Simulation summary

* amorphous Ga$_2$O$_3$, nearest metal to an H on metal at an O vacancy holding two H (charge 0): r²SCAN ΔSCF (remark: not checked against measurements; a learned potential made the glass) mean Ga 2p core-level binding-energy shift over 8 Ga sites (relative to the Ga mean in the defect-free film) 0.07 eV, lower end of the range of Ga 2p binding-energy shifts ΔE$_b$ at 8 Ga sites (zero at the Ga mean of the film without defects) -0.40 eV, highest gallium 2p binding-energy shift among the 8 sites occupied by gallium, with that element's mean in the defect-free film taken as zero 0.60 eV, Ga 2p binding energy shift scatter (1σ, 8 sites where the selected atom is Ga) 0.32 eV